Relaxed structures from a DFT study of B on Al's site at the Al core of the perfect 60° dislocation in AlAs (F-43m)

They can include metastable forms and reference structures, such as a clean host or a free molecule. Learned potentials proposed many of the starting structures, and made any amorphous part.

The defect in the dipole's cell (Al287As288B, charge -2), relaxed in r2SCAN:
576
Lattice="18.933 -19.7561 -0.9002 22.6942 19.7561 0.4501 0 0 16.0645" pbc="T T T"
As 24.812 -0.426 -0.22
Al 27.07 0.439 -0.229
As 23.032 -3.702 -0.008
Al 18.337 -2.873 -0.022
Al 25.343 -2.845 -0.005
Al 23.197 -6.161 0.124
As 16.094 -3.748 0.072
As 30.383 -3.398 0.15
As 20.656 -16.872 0.21
Al 23.029 -16.035 0.207
As 23.201 -13.563 0.231
Al 25.562 -12.763 0.243
As 25.623 -10.268 0.216
Al 20.938 -9.452 0.214
As 20.887 -6.99 0.15
As 27.982 -6.897 0.18
Al 16.265 -6.194 0.22
Al 30.32 -5.952 0.241
Al 16.114 -16.063 0.265
As 16.281 -13.604 0.327
Al 18.582 -12.752 0.263
As 18.632 -10.292 0.264
Al 27.966 -9.418 0.252
Al 14.058 -9.501 0.388
As 14.008 -7.07 0.396
Al 11.627 -3.014 0.425
Al 32.933 -2.736 0.406
As 11.122 -0.634 0.355
As 11.772 -10.32 0.514
Al 9.461 -6.382 0.626
As 33.647 -0.382 0.602
As 40.467 -0.433 0.609
Al 35.976 0.41 0.624
As 7.141 -7.066 0.735
As 9.453 -3.996 0.754
As 36.514 2.839 0.775
Al 5.165 -2.842 0.888
Al 32.127 3.917 0.939
Al 34.459 7.017 0.898
As 32.141 6.327 1.001
As 5.742 -0.425 1.082
Al 8.182 0.341 1.085
Al 1.207 0.447 1.053
As 8.852 2.761 1.134
Al 29.843 10.273 1.115
B 30.207 0.979 1.207
As 29.881 3.05 1.207
As 11.331 6.016 1.234
Al 27.585 7.073 1.212
As 13.674 9.462 1.244
As 27.54 9.502 1.223
Al 11.359 3.467 1.253
As 25.326 6.185 1.324
Al 13.664 6.942 1.303
As 20.684 9.449 1.337
Al 16.023 10.283 1.311
Al 22.993 10.291 1.312
As 16.089 12.767 1.305
As 23.048 12.752 1.332
Al 18.448 13.575 1.347
Al 25.354 13.611 1.294
As 16.254 2.845 1.437
Al 25.484 3.732 1.386
As 18.414 6.154 1.379
Al 20.727 6.985 1.375
As 18.65 16.038 1.401
As 25.536 16.067 1.371
Al 21.024 16.888 1.412
As 14.421 -0.524 1.532
As 23.227 2.864 1.492
Al 18.567 3.686 1.473
Al 16.667 0.392 1.639
As 21.364 -0.434 1.741
Al 23.633 0.424 1.743
As 28.512 -0.138 1.76
As 19.524 -3.713 2.009
As 26.67 -3.568 2.036
Al 21.808 -2.872 1.97
As 24.428 -6.944 2.144
Al 19.705 -6.169 2.15
Al 14.92 -2.915 2.06
Al 29.013 -2.592 2.065
Al 19.535 -16.035 2.225
Al 22.05 -12.732 2.239
As 22.115 -10.26 2.223
Al 24.446 -9.428 2.214
As 17.423 -7.018 2.228
Al 26.758 -6.066 2.161
Al 32.149 0.735 2.24
As 17.206 -16.904 2.261
As 19.721 -13.572 2.264
Al 15.157 -12.766 2.343
As 29.125 -10.314 2.274
Al 17.48 -9.47 2.276
As 31.483 -6.877 2.272
As 15.194 -10.32 2.38
Al 12.863 -6.272 2.421
Al 33.865 -6.118 2.405
As 12.742 -3.851 2.415
As 34.021 -3.646 2.448
Al 10.626 -9.545 2.544
Al 36.449 -2.86 2.509
As 10.604 -7.139 2.609
As 37.01 -0.439 2.64
Al 39.378 0.42 2.628
Al 6.055 -6.219 2.767
Al 8.45 -3.105 2.8
Al 35.421 3.734 2.775
As 6.137 -3.782 2.872
As 33.141 2.963 2.892
As 35.559 6.173 2.881
Al 31.019 7.089 3.042
As 9.017 -0.731 3.107
As 2.294 -0.408 3.053
Al 4.672 0.443 3.087
As 5.237 2.875 3.112
Al 7.672 3.633 3.138
As 30.995 9.504 3.103
Al 28.779 3.896 3.195
As 7.786 6.127 3.156
As 28.727 6.315 3.212
Al 10.16 6.914 3.222
Al 26.415 10.316 3.244
Al 12.51 10.351 3.232
As 12.666 2.734 3.293
As 14.886 6.134 3.333
Al 24.182 7.006 3.335
As 17.196 9.447 3.327
As 24.129 9.46 3.314
Al 19.528 10.272 3.345
As 26.443 12.756 3.287
Al 21.925 13.581 3.35
Al 13.139 0.268 3.442
As 26.594 2.93 3.426
Al 14.996 3.646 3.407
As 21.893 6.162 3.39
Al 17.221 6.97 3.375
As 19.595 12.739 3.352
As 22.131 16.04 3.408
Al 24.468 16.916 3.393
As 19.776 2.861 3.506
Al 22.062 3.704 3.483
As 17.89 -0.439 3.695
Al 20.163 0.413 3.708
Al 27.148 0.532 3.689
As 24.891 -0.397 3.767
As 23.044 -3.688 4.005
Al 18.336 -2.873 3.994
Al 25.357 -2.83 4.005
Al 23.203 -6.152 4.136
As 16.094 -3.748 4.088
As 30.347 -3.402 4.149
As 20.657 -16.872 4.223
Al 23.03 -16.035 4.221
As 23.201 -13.564 4.245
As 25.622 -10.269 4.23
Al 20.938 -9.449 4.228
As 20.892 -6.984 4.164
As 27.976 -6.9 4.191
Al 16.266 -6.193 4.236
Al 30.31 -5.956 4.245
Al 16.083 -16.065 4.266
As 16.27 -13.605 4.337
Al 18.574 -12.753 4.275
Al 25.561 -12.764 4.257
As 18.631 -10.291 4.279
Al 27.964 -9.42 4.262
Al 14.061 -9.5 4.403
As 14.009 -7.069 4.412
Al 11.628 -3.014 4.442
Al 32.858 -2.687 4.42
As 11.124 -0.633 4.373
As 33.283 -0.237 4.434
As 11.776 -10.319 4.53
Al 9.463 -6.381 4.643
As 40.479 -0.44 4.614
Al 35.772 0.446 4.563
As 7.143 -7.064 4.753
As 9.454 -3.995 4.771
As 36.463 2.847 4.768
Al 5.167 -2.844 4.905
Al 32.164 3.902 4.938
Al 34.471 7.019 4.912
As 32.16 6.315 5.023
As 5.745 -0.427 5.097
Al 8.184 0.34 5.1
Al 1.214 0.446 5.065
As 8.852 2.76 5.15
Al 29.846 10.276 5.133
As 29.897 3.131 5.192
As 11.331 6.017 5.249
Al 27.582 7.086 5.23
As 27.54 9.511 5.242
Al 11.359 3.467 5.269
As 25.326 6.194 5.349
Al 13.664 6.942 5.319
As 13.674 9.463 5.259
Al 16.023 10.283 5.325
Al 22.996 10.289 5.33
As 23.05 12.749 5.349
As 16.092 12.767 5.315
Al 25.357 13.606 5.313
Al 25.466 3.746 5.428
As 18.417 6.154 5.397
Al 20.73 6.983 5.395
As 20.686 9.448 5.355
Al 18.451 13.574 5.36
As 18.654 16.035 5.408
As 25.539 16.063 5.387
Al 21.026 16.883 5.423
As 16.257 2.846 5.455
As 23.221 2.864 5.513
Al 18.572 3.686 5.491
As 14.423 -0.523 5.551
As 21.387 -0.43 5.747
Al 16.669 0.393 5.659
Al 23.662 0.428 5.734
As 28.258 -0.359 5.797
As 19.529 -3.708 6.023
Al 21.814 -2.87 5.985
As 26.63 -3.643 6.059
Al 14.921 -2.915 6.077
Al 28.98 -2.743 6.109
Al 30.223 0.94 6.126
Al 19.524 -16.038 6.231
As 22.105 -10.27 6.238
Al 24.436 -9.447 6.229
As 17.427 -7.012 6.243
As 24.406 -6.969 6.16
Al 19.71 -6.164 6.165
Al 26.735 -6.119 6.181
As 17.187 -16.903 6.259
As 19.713 -13.576 6.275
Al 22.043 -12.74 6.252
As 29.125 -10.311 6.287
Al 17.487 -9.463 6.292
As 31.482 -6.87 6.281
Al 15.176 -12.751 6.363
As 15.202 -10.308 6.397
Al 12.864 -6.271 6.437
Al 33.864 -6.106 6.403
As 12.743 -3.851 6.432
As 34.025 -3.623 6.42
Al 36.455 -2.851 6.508
Al 10.629 -9.546 6.561
As 10.605 -7.139 6.625
As 36.948 -0.416 6.553
Al 39.345 0.423 6.594
Al 32.655 0.671 6.689
Al 6.055 -6.221 6.785
Al 8.45 -3.106 6.817
Al 35.488 3.769 6.812
As 6.137 -3.783 6.89
As 33.203 3.049 6.941
As 35.58 6.202 6.905
As 9.016 -0.732 7.124
As 2.3 -0.409 7.063
Al 4.676 0.443 7.101
As 5.238 2.876 7.126
Al 31.031 7.087 7.06
As 30.998 9.502 7.119
Al 7.673 3.634 7.153
Al 28.782 3.922 7.224
As 7.786 6.128 7.171
As 28.73 6.331 7.23
Al 10.16 6.916 7.237
Al 12.51 10.354 7.245
As 12.665 2.733 7.309
As 14.886 6.133 7.348
As 17.196 9.446 7.34
As 24.129 9.462 7.335
Al 26.419 10.31 7.271
As 26.444 12.752 7.308
As 26.612 2.909 7.442
Al 14.995 3.646 7.422
As 21.897 6.16 7.411
Al 17.22 6.969 7.39
Al 24.184 7.009 7.363
Al 19.528 10.272 7.36
As 19.596 12.739 7.366
Al 21.926 13.581 7.364
As 22.133 16.04 7.421
Al 24.469 16.916 7.407
Al 13.136 0.267 7.458
As 19.781 2.861 7.526
Al 22.067 3.7 7.512
As 17.905 -0.435 7.71
Al 20.184 0.414 7.723
As 24.833 -0.428 7.802
Al 27.064 0.494 7.772
As 23.034 -3.701 8.024
Al 18.34 -2.871 8.01
Al 25.348 -2.859 8.032
As 16.097 -3.745 8.104
As 20.65 -16.871 8.23
Al 23.026 -16.036 8.233
As 25.62 -10.274 8.247
Al 20.938 -9.452 8.245
As 20.887 -6.988 8.181
As 27.977 -6.911 8.211
Al 23.197 -6.163 8.155
As 30.366 -3.415 8.185
Al 16.115 -16.059 8.29
As 23.198 -13.565 8.259
Al 18.582 -12.751 8.293
Al 25.56 -12.767 8.272
As 18.632 -10.29 8.296
Al 27.965 -9.429 8.281
Al 16.269 -6.19 8.252
Al 30.317 -5.975 8.269
As 16.281 -13.6 8.357
Al 14.065 -9.496 8.421
As 14.012 -7.065 8.429
Al 32.92 -2.76 8.445
As 11.122 -0.634 8.39
As 11.779 -10.313 8.55
Al 11.627 -3.014 8.459
As 33.624 -0.379 8.643
As 40.459 -0.429 8.594
Al 35.987 0.422 8.63
Al 9.462 -6.384 8.66
As 7.143 -7.071 8.77
As 9.453 -3.997 8.787
As 36.508 2.851 8.803
Al 5.166 -2.842 8.92
Al 34.477 7.027 8.938
Al 32.172 3.92 8.998
As 5.744 -0.426 9.113
Al 8.185 0.34 9.116
Al 1.203 0.448 9.063
As 32.164 6.33 9.05
As 8.852 2.76 9.165
As 29.896 3.159 9.231
Al 29.848 10.268 9.153
Al 11.358 3.468 9.284
As 11.33 6.017 9.264
Al 13.664 6.943 9.334
Al 27.595 7.06 9.274
As 13.673 9.464 9.272
As 27.546 9.491 9.266
Al 16.022 10.286 9.334
Al 22.993 10.291 9.347
As 16.088 12.772 9.317
Al 25.355 13.611 9.328
As 18.415 6.153 9.411
As 25.333 6.183 9.368
Al 20.727 6.984 9.41
As 20.684 9.449 9.37
As 23.048 12.752 9.366
Al 18.448 13.579 9.369
As 18.653 16.045 9.411
As 25.537 16.066 9.403
Al 21.027 16.89 9.432
As 16.254 2.845 9.469
As 23.241 2.86 9.536
Al 18.568 3.686 9.507
Al 25.496 3.734 9.463
As 14.423 -0.524 9.564
Al 16.67 0.392 9.671
As 21.39 -0.43 9.777
As 28.273 -0.354 9.838
Al 23.667 0.424 9.791
As 19.528 -3.709 10.041
Al 21.812 -2.872 10.007
Al 30.282 0.919 10.025
As 26.634 -3.645 10.082
Al 14.921 -2.915 10.092
Al 28.985 -2.744 10.139
Al 24.438 -9.448 10.247
As 24.407 -6.971 10.178
Al 19.708 -6.165 10.183
Al 26.737 -6.122 10.2
As 17.214 -16.901 10.284
Al 19.54 -16.035 10.251
As 19.721 -13.573 10.294
Al 22.048 -12.739 10.27
As 22.107 -10.27 10.255
As 29.123 -10.319 10.306
Al 17.487 -9.463 10.31
As 17.426 -7.012 10.26
As 31.483 -6.884 10.305
Al 15.18 -12.751 10.382
As 15.203 -10.309 10.415
Al 33.87 -6.141 10.427
As 12.743 -3.852 10.448
Al 12.863 -6.272 10.454
As 34.047 -3.672 10.458
Al 36.477 -2.866 10.532
Al 10.628 -9.547 10.581
As 10.605 -7.141 10.643
As 37.072 -0.449 10.62
Al 39.42 0.419 10.63
Al 32.692 0.675 10.686
Al 6.053 -6.218 10.799
Al 8.449 -3.105 10.833
Al 35.498 3.768 10.84
As 6.135 -3.781 10.905
As 35.584 6.199 10.925
As 33.214 3.051 10.98
As 9.015 -0.731 11.142
As 2.285 -0.403 11.072
Al 4.667 0.444 11.113
As 5.233 2.876 11.14
Al 31.028 7.081 11.095
As 30.998 9.497 11.14
Al 7.67 3.631 11.169
As 7.784 6.125 11.187
As 12.664 2.734 11.325
As 28.746 6.277 11.266
Al 10.159 6.911 11.254
As 24.127 9.46 11.348
Al 12.509 10.344 11.264
Al 26.415 10.315 11.281
As 26.442 12.756 11.321
Al 14.994 3.646 11.438
Al 28.854 3.849 11.387
As 14.884 6.134 11.364
As 21.894 6.161 11.423
Al 17.218 6.972 11.404
Al 24.183 7.005 11.378
As 17.193 9.45 11.353
Al 19.525 10.276 11.374
As 19.592 12.744 11.378
Al 21.922 13.587 11.379
As 22.129 16.047 11.434
Al 24.466 16.92 11.422
Al 13.137 0.267 11.472
As 19.777 2.861 11.537
As 26.641 2.906 11.478
Al 22.064 3.701 11.523
As 17.893 -0.439 11.724
Al 20.168 0.413 11.739
As 24.897 -0.412 11.841
Al 27.158 0.508 11.876
As 23.039 -3.695 12.041
Al 18.337 -2.873 12.027
As 16.094 -3.748 12.12
Al 25.355 -2.852 12.058
As 20.888 -6.987 12.198
As 27.977 -6.913 12.23
Al 23.199 -6.159 12.172
As 30.365 -3.418 12.209
As 20.659 -16.871 12.254
Al 16.123 -16.061 12.31
Al 23.03 -16.036 12.253
As 23.201 -13.565 12.278
Al 18.585 -12.751 12.311
Al 25.561 -12.768 12.29
As 18.634 -10.29 12.313
As 25.621 -10.275 12.264
Al 20.939 -9.451 12.262
Al 27.965 -9.43 12.298
Al 16.265 -6.194 12.269
Al 30.316 -5.971 12.288
As 16.285 -13.601 12.375
Al 14.058 -9.504 12.438
As 14.008 -7.072 12.445
As 11.123 -0.633 12.405
Al 11.627 -3.013 12.474
Al 32.92 -2.773 12.458
As 11.773 -10.329 12.566
As 33.677 -0.412 12.597
As 40.487 -0.435 12.642
Al 36.018 0.416 12.641
Al 9.461 -6.381 12.675
As 7.141 -7.063 12.784
As 9.453 -3.995 12.803
As 36.519 2.848 12.824
Al 5.163 -2.841 12.936
Al 32.112 3.856 13.045
Al 34.462 7.005 12.957
As 5.736 -0.424 13.128
Al 8.178 0.34 13.132
Al 1.218 0.448 13.094
As 32.154 6.282 13.07
As 8.849 2.76 13.182
Al 29.842 10.277 13.164
As 29.95 2.843 13.306
Al 11.357 3.466 13.301
As 11.329 6.016 13.282
Al 27.588 7.073 13.273
As 13.672 9.46 13.292
As 27.54 9.502 13.273
As 16.093 12.759 13.345
Al 25.352 13.613 13.342
As 18.413 6.156 13.426
As 25.33 6.18 13.379
Al 13.663 6.941 13.351
Al 20.726 6.986 13.425
As 20.682 9.452 13.384
Al 16.024 10.278 13.356
Al 22.991 10.294 13.36
As 23.045 12.755 13.38
Al 18.45 13.571 13.391
As 18.661 16.034 13.44
As 25.533 16.069 13.418
As 16.254 2.846 13.485
As 23.227 2.861 13.544
Al 18.567 3.688 13.52
Al 25.486 3.726 13.477
Al 21.033 16.888 13.454
As 14.421 -0.525 13.58
Al 16.667 0.392 13.687
As 21.375 -0.433 13.781
Al 23.649 0.423 13.788
As 28.381 -0.332 13.929
Al 21.81 -2.872 14.021
As 19.526 -3.71 14.056
As 26.633 -3.65 14.098
Al 14.92 -2.916 14.109
As 24.405 -6.974 14.194
Al 19.708 -6.166 14.199
Al 26.732 -6.119 14.215
Al 28.976 -2.717 14.16
As 17.212 -16.904 14.308
Al 19.539 -16.038 14.272
As 19.72 -13.575 14.312
Al 22.047 -12.74 14.287
As 22.106 -10.271 14.272
As 29.124 -10.314 14.325
Al 17.486 -9.464 14.326
Al 24.436 -9.448 14.263
As 17.426 -7.013 14.276
As 31.483 -6.878 14.324
Al 15.178 -12.752 14.397
As 15.202 -10.31 14.431
Al 33.871 -6.135 14.447
Al 12.862 -6.273 14.469
As 12.743 -3.852 14.463
As 34.048 -3.667 14.477
Al 10.624 -9.548 14.592
Al 36.473 -2.864 14.551
Al 32.738 0.584 14.617
As 10.604 -7.141 14.657
As 37.049 -0.446 14.662
Al 39.404 0.417 14.66
Al 6.053 -6.217 14.815
Al 8.448 -3.105 14.848
As 6.134 -3.78 14.92
Al 35.487 3.762 14.858
As 35.586 6.195 14.941
As 33.225 2.998 14.991
As 2.291 -0.405 15.103
Al 4.67 0.444 15.136
Al 30.315 0.747 15.053
Al 31.008 7.09 15.082
As 30.992 9.505 15.148
As 9.014 -0.73 15.156
As 5.236 2.876 15.16
Al 7.671 3.633 15.187
Al 28.831 3.864 15.233
As 7.785 6.127 15.206
As 12.664 2.733 15.341
As 28.727 6.292 15.26
Al 10.16 6.914 15.272
Al 12.51 10.349 15.282
Al 26.414 10.315 15.294
As 26.441 12.757 15.335
As 14.885 6.133 15.381
As 21.893 6.161 15.437
Al 17.219 6.97 15.422
Al 24.181 7.008 15.385
As 17.195 9.448 15.375
As 24.126 9.463 15.361
Al 19.526 10.274 15.393
As 19.593 12.742 15.401
Al 21.922 13.585 15.398
Al 24.465 16.92 15.442
Al 13.136 0.267 15.489
As 26.631 2.878 15.469
Al 14.994 3.646 15.454
Al 22.06 3.701 15.535
As 22.128 16.045 15.459
As 19.773 2.861 15.553
As 17.894 -0.438 15.741
Al 20.169 0.414 15.752
